Calculated properties

monoclinic HfO2 (P21/c), Ti on Hf's site next to a vacancy of O, on the O site with 4 Hf neighbours at a mean 2.20 Å, net spin 1 μB at charge -1 and 2 μB at charge -2; r2SCAN (remark: the host also self-traps holes; such energies were too low in their lab check); vertical luminescence energy for valence-band hole capture, initial defect charge -2: 3.62 eV